YPd4Pt (C2/m) was studied in DFT-r2SCAN, where its real permittivity ε′ at 633 nm equals -4.0 and its imaginary permittivity ε″ at 633 nm equals 23.
MgPt5As (P4/mmm) was studied in DFT-r2SCAN, where its real permittivity ε′ at 633 nm equals -3.0 and its imaginary permittivity ε″ at 633 nm equals 43.
hexagonal Ti<sub>3</sub>RhC<sub>2</sub> (P6<sub>3</sub>/mmc) was studied in DFT-r2SCAN, where its real permittivity ε′ at 633 nm equals -1.2 and its imaginary permittivity ε″ at 633 nm equals 24.
Within DFT-r2SCAN, Sr2AlSi2 (C2/m) is found to have a real permittivity ε′ at 633 nm of 8.7 and an imaginary permittivity ε″ at 633 nm of 10.
Within DFT-r2SCAN, La2Rh3GaSi4 (P-4m2) is found to have a real permittivity ε′ at 633 nm of -1.2 and an imaginary permittivity ε″ at 633 nm of 15.
Within DFT-r2SCAN, orthorhombic Sc<sub>2</sub>NiSi (Amm2) is found to have a real permittivity ε′ at 633 nm of -3.2 and an imaginary permittivity ε″ at 633 nm of 19.
Within DFT-r2SCAN, CaU3P4 (Cmmm) is found to have a real permittivity ε′ at 633 nm of 6.9 and an imaginary permittivity ε″ at 633 nm of 7.9.
Within DFT-r2SCAN, tetragonal CaCo<sub>4</sub>Si<sub>6</sub> (I-42m) is found to have a real permittivity ε′ at 633 nm of 18 and an imaginary permittivity ε″ at 633 nm of 15.
tetragonal TiFeGa<sub>2</sub> (P4/mmm) was studied in DFT-r2SCAN, where its real permittivity ε′ at 633 nm equals -0.41 and its imaginary permittivity ε″ at 633 nm equals 18.
Within DFT-r2SCAN, ZrNbNi2Ge4 (P4mm) is found to have a real permittivity ε′ at 633 nm of 2.9 and an imaginary permittivity ε″ at 633 nm of 25.
tetragonal Sc<sub>4</sub>AuIn<sub>3</sub> (P4/mmm) was studied in DFT-r2SCAN, where its real permittivity ε′ at 633 nm equals 2.1 and its imaginary permittivity ε″ at 633 nm equals 16.
YFe2Al2B (P4/mmm) was studied in DFT-r2SCAN, where its real permittivity ε′ at 633 nm equals 1.7 and its imaginary permittivity ε″ at 633 nm equals 13.
Within DFT-r2SCAN, orthorhombic BaCa<sub>2</sub>Zn<sub>2</sub> (Cmmm) is found to have a real permittivity ε′ at 633 nm of -7.3 and an imaginary permittivity ε″ at 633 nm of 8.9.
Within DFT-r2SCAN, rhombohedral Y<sub>8</sub>SiSe<sub>4</sub>S<sub>3</sub> (R-3m) is found to have a real permittivity ε′ at 633 nm of -1.6 and an imaginary permittivity ε″ at 633 nm of 3.6.
tetragonal Sc<sub>2</sub>ZrSnN (P4/mmm) was studied in DFT-r2SCAN, where its real permittivity ε′ at 633 nm equals -3.1 and its imaginary permittivity ε″ at 633 nm equals 13.
Within DFT-r2SCAN, tetragonal Sr<sub>2</sub>ScPt<sub>4</sub>Sn<sub>3</sub> (P-4m2) is found to have a real permittivity ε′ at 633 nm of -3.2 and an imaginary permittivity ε″ at 633 nm of 8.6.
Within DFT-r2SCAN, TaRh2Pd (P4/mmm) is found to have a real permittivity ε′ at 633 nm of 23 and an imaginary permittivity ε″ at 633 nm of 38.
tetragonal SrTiNiP<sub>2</sub> (I-4m2) was studied in DFT-r2SCAN, where its real permittivity ε′ at 633 nm equals 12 and its imaginary permittivity ε″ at 633 nm equals 9.4.
Within DFT-r2SCAN, ZrRh2Si2 (I4/mmm) is found to have a real permittivity ε′ at 633 nm of -1.1 and an imaginary permittivity ε″ at 633 nm of 20.
Within DFT-r2SCAN, cubic CaRh<sub>3</sub>O<sub>4</sub> (Pm-3n) is found to have a real permittivity ε′ at 633 nm of 0.47 and an imaginary permittivity ε″ at 633 nm of 5.7.
tetragonal Rh<sub>5</sub>Pt<sub>4</sub>Ga<sub>4</sub> (I4/m) was studied in DFT-r2SCAN, where its real permittivity ε′ at 633 nm equals -7.4 and its imaginary permittivity ε″ at 633 nm equals 25.
rhombohedral Y<sub>2</sub>AsO (R-3m) was studied in DFT-r2SCAN, where its real permittivity ε′ at 633 nm equals 2.6 and its imaginary permittivity ε″ at 633 nm equals 7.3.
Cu9S8 (Fm-3m) was studied in DFT-r2SCAN, where its real permittivity ε′ at 633 nm equals -1.7 and its imaginary permittivity ε″ at 633 nm equals 2.5.
Within DFT-r2SCAN, cubic CaScRh<sub>4</sub> (F-43m) is found to have a real permittivity ε′ at 633 nm of -16 and an imaginary permittivity ε″ at 633 nm of 26.